Simulation summary

We ran DFT-LDA on Ga₂Ti₂Y (space group #139) and found that its DOS within ~0.2 eV of E_F is 1.254 states/eV per atom, its spin polarization near the Fermi level is -5.44 % and its largest local spin magnetic moment μ_spin is 0.427 μ_B.
When the (0001) surface of Fe7Ni2 (space group P-3m1) (21.9 Å film) is calculated with r2SCAN-L, the DOS within ~0.2 eV of E_F is 0.952 states/eV per atom, the spin polarization near the Fermi level is -67.46 % and the largest local spin magnetic moment μ_spin is 2.851 μ_B.